First-principles data

HfZrO4 (Pc), C on O's site, on the O site with 2 Hf + 2 Zr neighbours at a mean 2.19 Å, net spin 1 μB at charge +3 and 0 μB at charge +2 by DD-r2SCAN (remark: it has rearranged away from the named sites; such values missed their lab check) -> E_rel (q = +3, from the q = +2 geometry) 1.20 eV, S (q = +3, from the q = +2 geometry) 33, effective harmonic phonon energy of the q = +3 potential energy curve in the +3/+2 configuration coordinate diagram 31 meV, E_rel (q = +2, from the q = +3 geometry) 1.13 eV, S (q = +2, from the q = +3 geometry) 33, effective harmonic phonon energy of the q = +2 potential energy curve in the +3/+2 configuration coordinate diagram 29 meV
cubic ZnTe (F-43m), [100] tensile deformation with full transverse and shear relaxation by DFT (r2SCAN) -> lowest phonon frequency at 25% tensile strain (small-supercell wavevectors, translational modes excluded, negative if imaginary) 1.16 THz, lowest phonon frequency at 27.5% tensile strain (small-supercell wavevectors, translational modes excluded, negative if imaginary) 0.84 THz
the gas-phase oxygen transfer RhH(PF3)3 + N2O → RhH(O)(PF3)3 + N2 by ωB97M-V//ωB97X-D3(BJ) (remark: this method missed its lab check on activation energies; a far lower saddle may exist) -> enthalpy of the activated complex at 298 K relative to the separated-reactant asymptote (triplet route, elementary step 1 of 2) 186.2 kJ/mol
amorphous In-Zn oxide (In:Zn = 5:1), In atom (bonded to 6 O at 2.07 to 2.63 Å), defect-free, quenched sample 4 by LAK on r2SCAN geometries (remark: such values missed their lab check, which had only other elements; a learned potential made the glass) -> ¹¹⁵In nuclear quadrupole coupling constant (C_Q) -317 MHz
missing O atom with H added, near the boundary of amorphous HfO2 on amorphous Al2O3, within non-crystalline HfO2, 0.9 Å from interface no. 1 by hybrid DFT (HSE06) (remark: one site in one model; includes a wider rearrangement of the stack; its depth differs with its charge; this method missed its lab check) -> thermodynamic transition level ε(+1/-1) relative to the valence band maximum of amorphous HfO2 4.49 eV
zinc blende ZnS (F-43m), Na_Zn–Na_Zn, most stable geometry for each charge state by DD-r2SCAN (remark: the pair may not be bound; not checked against measurements) -> lowest principal value of the defect elastic dipole, q = -2, Fermi energy at the valence-band maximum (expansion positive) 10.3 eV, intermediate principal value of the elastic dipole tensor (positive = expansive) for charge state -2, Fermi level at the VBM 12.7 eV, highest elastic dipole principal value for the defect with charge -2, Fermi level at the top of the valence band (expansion positive) 12.8 eV
amorphous oxide of Ga and Zn in the atomic ratio 5:1, O atom (bonded to 3 Ga; 3.01 Å from the defect) at interstitial H (charge +1; as a hydroxyl; nearest metals Ga at 2.4 Å, Ga at 2.4 Å, Ga at 2.4 Å, Ga at 2.5 Å and Ga at 2.9 Å) by DFT (r2SCAN) (remark: such values missed their lab check; a learned potential made the glass) -> ¹⁷O NMR quadrupolar coupling parameter C_Q 5.58 MHz, asymmetry parameter η of the electric field gradient tensor 0.57
HfO2 on Si(001), O atom (bonded to 2 Hf at 1.96 to 1.99 Å with an angle of 128°; 4.0 Å from the defect's centre; 2.4 Å into the amorphous HfO2 from the interface) at an O vacancy (charge 0; 3.2 Å into the amorphous HfO2 from the interface) in a stack by r2SCAN ΔSCF on HSE06 geometries (remark: atoms' shifts narrowly missed their lab check; one small model of the interface) -> O 1s chemical shift from the average binding energy in the bulk-like region of the amorphous HfO2 in the absence of the defect -0.37 eV
V_N–2H complex near the interface of Si3N4 on the polar GaN faces, 1.5 Å from the Ga-face GaN (0001) interface (interface 1) into the amorphous Si3N4 by hybrid DFT (HSE06) (remark: one site in one model; the defect moves or rebonds away from this site; not checked against measurements) -> binding energy (positive if bound) relative to 2 separate atoms of interstitial H 1.8 Å into the amorphous Si3N4 (Fermi level at mid-gap of GaN) -2.55 eV, binding energy (positive if bound) relative to 2 separate atoms of interstitial H 1.8 Å into the amorphous Si3N4 (Fermi level at the CBM of GaN) -0.28 eV
elementary step SiCl4* → SiCl3* + Cl* on tetragonal WSi2(112) (Si termination) with CO pre-adsorbed at 9.6 per nm², simulation cell of 1.24 nm² in the surface plane by rev-vdW-DF2 (remark: the layer has a lower arrangement that the search missed; the barrier may be too high, as the path starts above the reactants' lowest state; the surface itself rearranges; counts from the reactant's rearranged layer; the top may be too high, as its layer is in a higher form than the reactant's; the search may have missed a lower arrangement of the layer; may include a further rebuilding of the surface; the layer is metastable; the barrier may be too low, as DFT didn't follow the whole path) -> Cl-Si bond length in the transition state (breaking bond) 2.84 Å, magnitude of the imaginary frequency at the transition state in the rigid-slab approximation 49 cm⁻¹, net Bader charge of the adsorbate at the transition state -0.40 e, ZPE(TS) − ZPE(reactant state) -0.04 eV
the aqueous equilibrium [V(H2O)6]³⁺ + C2H3O2⁻ ⇌ [V(C2H4O2)(OH)(H2O)4]²⁺ + H2O, ligand, in any protonation state: acetate by LC-ωPBE-D3(BJ)/SMD//B3LYP-D4 with no outer waters (remark: the same calculation in ωB97M-V/SMD missed its lab check; the method's mean absolute error on like measurements is 10.4 log units) -> base-10 logarithm of the binding constant K at 25 °C 15.0
a single Si adatom on Zn(0001) by transition-state theory on r2SCAN+rVV10 (remark: this method missed its lab check on barriers; only a scale, as the barrier is under 3 kT) -> adatom hop rate per path along the easy diffusion direction at 400 °C 3.7e+11 s⁻¹
gaseous TeH(SiH3), name: hydrido(silyl)tellurium by binary-encounter-Bethe (BEB) theory on G0W0 levels//ωB97X-D3(BJ) (remark: not checked against measurements) -> electron-impact ionisation rate coefficient for Maxwellian electrons at kT = 2 eV 6.7e-16 m³/s, electron-impact ionisation rate coefficient for Maxwellian electrons at kT = 3 eV 4.4e-15 m³/s, electron-impact ionisation rate coefficient for Maxwellian electrons at kT = 5 eV 2.3e-14 m³/s, electron-impact ionisation rate coefficient for Maxwellian electrons at kT = 10 eV 9.9e-14 m³/s
monoclinic ZrO2(-111), starting from the bare surface, with 2 Br put in place of O at 6.8 per nm², recoil ejection of ZrBr3 from the surface, 2.348 eV recoil of ZrBr3 as a whole along the outward surface normal, 3 Zr-Br bonds to the surface, Zr 2.12 Å below the highest atom, 1.33 nm² cell, 0 K, single trajectory, departing fragment = kicked atoms plus any ligands still attached, minus any atoms that broke away by r2SCAN molecular dynamics (remark: may be off, as the trajectory didn't conserve energy well) -> elevation gain of the departing fragment at 44.04 fs 0.50 Å, elevation gain of the departing fragment at 95.04 fs 1.03 Å, elevation gain of the departing fragment at 149.04 fs 1.50 Å, elevation gain of the departing fragment at 218.04 fs 2.01 Å, elevation gain of the departing fragment at 305.03 fs 2.51 Å, elevation gain of the departing fragment at 416.03 fs 3.01 Å
amorphous In-Ga-Zn oxide (In:Ga:Zn = 1:3:6), O atom (bonded to 1 Ga and 3 Zn; 3.57 Å from the defect) at an O vacancy holding two H (charge +2; as one H on metal and a hydroxyl; the missing O was bonded to 1 Ga and 3 Zn; nearest metals Ga at 1.6 Å, Zn at 2.1 Å, Zn at 2.1 Å, Zn at 2.6 Å and In at 3.4 Å) by DFT (r2SCAN) (remark: not checked against measurements; a learned potential made the glass; without the cell's charged background, about 0.2 eV higher per unit of positive charge; with the core hole its sign may differ) -> initial-state ΔBE(O 1s) vs. the O mean in the defect-free film 0.34 eV, initial-state contribution to the O 1s binding energy shift, referenced to the same atom with no defect present 0.04 eV
cubic ordered In0.25Al0.75P (P-43m), B_P, chemically ordered alloy by DD-RSH-CAM -> nearest-neighbour B–Al distance, charge state -1 2.12 Å, displacement of B from the lattice site in charge state -1 0.10 Å, nearest-neighbour B–Al distance, charge state -2 2.08 Å, displacement of B from the lattice site in charge state -2 0.03 Å
one Ca atom on free-standing monolayer 1H-MoTe2 with one Te vacancy in the upper face by HSE06+rVV10 on r2SCAN+rVV10 geometries (remark: the same calculation in r2SCAN+rVV10 missed its lab check) -> E_bind at the most favourable binding site, free-atom reference, positive when bound 4.14 eV, energy at the penetration transition state, referenced to the free atom -0.36 eV, ΔE_min (ref. adatom on pristine sheet) -2.75 eV, energy change from an adatom on the pristine sheet to the transition state for crossing the sheet 1.03 eV
amorphous oxide of Ga and Zn in the atomic ratio 1:2, O atom (bonded to 1 Ga and 3 Zn; 2.62 Å from the defect) at an O vacancy holding one H (charge -1; as H on metal; the missing O was bonded to 1 Ga and 3 Zn; nearest metals Zn at 1.7 Å, Ga at 1.9 Å, Zn at 1.9 Å, Zn at 2.0 Å and Zn at 3.5 Å) by DFT (r2SCAN) (remark: such values missed their lab check; a learned potential made the glass; it may ionize in a larger cell; metals trap two of the electrons, and in HSE06 such forms are almost never as stable as charge +1; the sign means little, as η is near 1) -> ¹⁷O NMR quadrupolar coupling parameter C_Q 2.43 MHz, asymmetry parameter η of the electric field gradient tensor 0.93
the reaction Hacac* → acac* + H* on Al/Cu-terminated θ-CuAl2(101), Hacac: acetylacetone (enol), acac: acetylacetonate by harmonic transition-state theory on RPBE//rev-vdW-DF2 -> base-10 logarithm of the per-site reverse rate constant in s⁻¹ at 300 °C and unit coverages -0.5, log10 of the reactive sticking probability at 300 °C -8.0
cubic AlCo (Pm-3m), compression ∥ [110], all other σ_ij = 0 by DFT (r2SCAN) (remark: run without spin, though a magnetic state lies lower at the highest stress) -> lowest phonon frequency at 10% compressive strain (small-supercell wavevectors, translational modes excluded, negative if imaginary) 4.05 THz
interstitial W in amorphous TiB2, starting positions at the largest voids, after relaxation, mean over sites by PBEsol on r2SCAN geometries (remark: the same calculation in r2SCAN missed its lab check; a learned potential made the glass; the glass settled further at some sites; an estimate, as the glass settled further at some sites; single hops understate the barrier to diffusion) -> E_sol at the saddle point of the easiest hop, referenced to bulk W 2.02 eV
amorphous Ga2O3, O atom (bonded to 3 Ga; 2.98 Å from the defect) at an O vacancy holding one H (charge -1; as H on metal; the missing O was bonded to 3 Ga; nearest metals Ga at 1.4 Å, Ga at 1.7 Å, Ga at 2.1 Å, Ga at 3.1 Å and Ga at 3.5 Å) by DFT (r2SCAN) (remark: not checked against measurements; a learned potential made the glass; metals trap two of the electrons; without the cell's charged background, about 0.2 eV higher per unit of positive charge; with the core hole its sign may differ) -> initial-state ΔBE(O 1s) vs. the O mean in the defect-free film -0.33 eV, initial-state contribution to the O 1s binding energy shift, referenced to the same atom with no defect present -0.04 eV
GaAs, Sn_Ga–O_As, most stable geometry for each charge state by hybrid DFT (HSE06) (remark: the pair may not be bound) -> trace of the relaxation volume tensor for q = +2, E_F at the VBM -0.1 Å3, defect relaxation volume in charge state +2 at E_F = E_CBM 37.7 Å3, min. slope of formation energy vs. (001) biaxial tensile strain across orientational variants of the defect, q = +2, E_F = VBM -1 meV/%, maximum dE_f/dε over defect orientations for biaxial tensile strain in the (001) plane, q = +2, E_F at the VBM 4 meV/%, rate of change of the formation energy with uniaxial-stress tensile strain along [110], q = +2, Fermi energy at the valence band edge, lowest value over orientations -37 meV/%, max ∂E_form/∂ε for [110] uniaxial stress, tension positive, maximum taken over orientations, charge state q = +2, ε_F = VBM 40 meV/%
HBr on bare alpha-Al2O3(1-102), adsorbed as the whole molecule, 0.82 per square nanometre by RPBE-D3//r2SCAN+rVV10 (remark: not checked against measurements; at best metastable, as a reacted form is lower in r2SCAN+rVV10) -> E_ad (negative values indicate attraction to the surface) -0.51 eV